Calculated properties

HSE06 run on I-42d AgAlTe2(101) on I-42d CdSnAs2(101), fit 2 (remark: this method missed its lab check) finished: E_v(AgAlTe2) - E_v(CdSnAs2) = -0.64 eV, E_c(AgAlTe2) - E_c(CdSnAs2) = 1.14 eV
r2SCAN+rVV10 with HSE06 band edges run on cubic CeO2 (111)/hexagonal InGaO3 (0001) interface finished: E_v(CeO2) - E_v(InGaO3) = 0.33 eV, E_c(CeO2) - E_c(InGaO3) = 0.51 eV
r2SCAN+rVV10 with dielectric-dependent hybrid r2SCAN band edges run on tetragonal CuGaTe2 (103)/chalcopyrite CuInTe2 (103) interface, fit 2 (remark: not checked against measurements) finished: E_v(CuGaTe2) - E_v(CuInTe2) = 0.06 eV, E_c(CuGaTe2) - E_c(CuInTe2) = 0.42 eV
r2SCAN+rVV10 with HSE06 band edges run on orthorhombic Ca2SiO4 (100)/rhombohedral KTbS2 (10-14) interface (remark: 4f levels left out) finished: E_v(Ca2SiO4) - E_v(KTbS2) = -1.88 eV, E_c(Ca2SiO4) - E_c(KTbS2) = 0.91 eV